Computed values

formula & space group & case & theory & result \\
\hline
HfTiCSi & Pm, no. 6 & - & PET-OMAD-S (machine-learned potential) & lowest optical-branch frequency at the BZ center (negative for an imaginary mode) 123.0 cm-1 \\
NaLiV$_{2}$S$_{4}$ & P$\bar{3}$m1, no. 164 & - & rVV10 & lowest optical-branch frequency at the BZ center (negative for an imaginary mode) 65.15 cm-1 \\
CuZn$_{2}$P$_{2}$O$_{8}$ & P$\bar{1}$, no. 2 & - & MACE-MPA-0 (machine-learned potential) & lowest optical-branch frequency at the BZ center (negative for an imaginary mode) 101.3 cm-1 \\
NaLaTl$_{2}$I$_{6}$ & R3, no. 146 & - & PET-OMat-S (machine-learned potential) & lowest optical-branch frequency at the BZ center (negative for an imaginary mode) 26.93 cm-1 \\
Cs$_{2}$CuAuCl$_{6}$ & I4/mmm, no. 139 & - & WC & lowest optical-branch frequency at the BZ center (negative for an imaginary mode) 52.45 cm-1 \\
Mn$_{2}$IrO$_{4}$ & P2/m, no. 10 & - & SevenNet-0 (machine-learned potential) & lowest optical-branch frequency at the BZ center (negative for an imaginary mode) -69.76 cm-1 \\
C16H22O8 & P-1 & at 3 GPa & rVV10 & lowest optical-branch frequency at the BZ center (negative for an imaginary mode) 71.53 cm-1 \\
HfNbO4 & I-4m2 & - & SevenNet-0 (machine-learned potential) & lowest optical-branch frequency at the BZ center (negative for an imaginary mode) 75.13 cm-1 \\
CrRuCo$_{4}$Al$_{2}$ & R$\bar{3}$m, no. 166 & - & PBEsol & lowest optical-branch frequency at the BZ center (negative for an imaginary mode) 139.1 cm-1 \\
Zr$_{4}$IrRh$_{3}$As$_{4}$ & P$\bar{4}$3m, no. 215 & - & PBEsol & lowest optical-branch frequency at the BZ center (negative for an imaginary mode) 120.4 cm-1; double refraction (n$_{e}$ − n$_{o}$) 0.000 \\
HfRh$_{4}$Zn$_{2}$Si & P4/mmm, no. 123 & - & HSE06 & lowest optical-branch frequency at the BZ center (negative for an imaginary mode) 101.7 cm-1 \\
Cu$_{2}$GaInO$_{4}$ & P$\bar{3}$m1, no. 164 & - & SevenNet-l3i5 (machine-learned potential) & lowest optical-branch frequency at the BZ center (negative for an imaginary mode) 46.77 cm-1 \\
orthorhombic BeHgZn₃Te₅ & #44 & - & PBEsol & lowest optical-branch frequency at the BZ center (negative for an imaginary mode) 24.61 cm-1 \\
MnCo$_{4}$Pd$_{4}$ & I4/mmm, no. 139 & - & MACE-MPA-0 (machine-learned potential) & lowest optical-branch frequency at the BZ center (negative for an imaginary mode) 75.03 cm-1 \\